Calculated properties

| crystal | symmetry | case | functional | remark | result |
|---|---|---|---|---|---|
| clean W(110) | - | ordered monolayer of the phosphonic acid C12H24F3O3P (R-PO(OH)2 → RPO3H* + ½ H2, R = 12,12,12-trifluorododecyl) | rev-vdW-DF2 | this kind of calculation missed its lab check | packing density with the lowest energy per molecule (out of 3.54, 4.04 and 4.72) 4.72 molecules/nm² |
| amorphous Ga-Zn-O with Ga:Zn = 5:1 | - | O atom (neighbours Ga at 1.85 Å (which has 3 O), Ga at 1.85 Å (4 O), Zn at 1.94 Å (3 O); 2.44 Å from the defect) at an O vacancy (charge +1; the missing O was bonded to 3 Ga and 1 Zn; nearest metals Ga at 1.6 Å, Zn at 2.2 Å, Ga at 2.5 Å, Ga at 2.5 Å and Ga at 3.2 Å) | LAK on r2SCAN geometries | not checked against measurements; a learned potential made the glass; this form is never the stable one in HSE06 | isotropic ¹⁷O hyperfine coupling -82.0 MHz; principal ¹⁷O hyperfine value (smallest in size) -70.0 MHz; principal ¹⁷O hyperfine value (middle in size) -71.0 MHz; principal ¹⁷O hyperfine value (largest in size) -104 MHz |
| PdMg$_3$ | P6$_3$/mmc | - | r²SCAN | - | lattice constant a 4.631 Å; lattice constant c 8.347 Å |
| SiHF$_2$(ads) → SiHF(ads) + F(ads) on the Mo(110) surface | - | - | harmonic transition-state theory on rev-vdW-DF2 | this method missed its lab check on barriers | log10 of the forward rate constant in s⁻¹ (200 °C) 7.8; log10 of the forward rate constant in s⁻¹ (300 °C) 8.6; log10 of the forward rate constant in s⁻¹ (400 °C) 9.3; log10 of the backward rate constant in s⁻¹ (300 °C, per site at unit coverages) 6.9 |